DFT results

When the (211) surface plane of Hg11ZnS12 in P1, #1 is calculated with DFT-r2SCAN, the surface energy is 0.14 J/m^2.